Calculated properties

Formula & Symmetry & Method & Formation energy [eV atom⁻¹] \\
\hline
Cu4O3 & I41/amd & r²SCAN+U & -0.71 \\
Sn2C & P-3m1 & DFT (r2SCAN) & 0.94 \\